Simulation summary

formula; space group; method; result
C8H10CuN8O6; #2; r2SCAN+rVV10; "mean Bader charge on copper atoms 1.16 e; mean Bader charge on carbon atoms 0.71 e; mean Bader charge on oxygen atoms -0.55 e; mean Bader charge on nitrogen atoms -0.76 e; mean Bader charge on hydrogen atoms 0.26 e"
AuKS2; #127; r2SCAN+rVV10; "electron effective mass in the ab plane 2.8 m₀; electron effective mass me* along the c direction 0.29 m₀"
SnZnCa2; #225; DFT (r2SCAN); "reflectance trough wavelength 490 nm; reflectance at the dip 46 %"
Cs6OBr4; #167; r2SCAN+rVV10; formation enthalpy -1.83 eV per atom
TlNd3; #221; DFT (r2SCAN); "closest Nd–Nd contact distance 3.53 Å; shortest Nd–Tl distance 3.53 Å"
Nb3TiBa4O12; #229; r2SCAN+U; density of states at the Fermi level 0.25 per eV per atom
UZnF6; #12; r2SCAN+U shifted to the HSE06 gap; "refractive index n (λ → ∞) 1.48; high-frequency relative permittivity 2.18; refractive index at a wavelength of 589 nm 1.49; optical anisotropy Δn in the long-wavelength limit 0.004; birefringence value (Δn) at λ = 589 nm 0.004; Abbe number 62"
BaZrS3; Pm-3m; r2SCAN + spin-orbit coupling; "valence-band spin splitting 0.00 meV; coefficient α of the SOC-induced valence-band spin splitting 0.00 eV Å; spin-orbit split-off energy of the conduction band 0.062 eV; SOC-induced conduction-band spin splitting 0.00 meV; conduction band spin splitting parameter αc 0.00 eV Å"
Ru10Sr11O33; #2; DFT (r2SCAN); splitting between the top valence band and the next same-spin band 0.01 eV
Hg2Ag2KF7; #44; DFT (r2SCAN); formation enthalpy -1.64 eV per atom
Tl2FeC2O6; #12; r2SCAN+U+rVV10; "mh* along b 2.2 m₀; effective mass of holes at an angle of 6° to [10−1] 7.4 m₀; effective mass of holes at an angle of 21° to [101] 21 m₀"
Ga5Y4Si2; #10; DFT (r2SCAN); elastic stiffness C46 0.8 GPa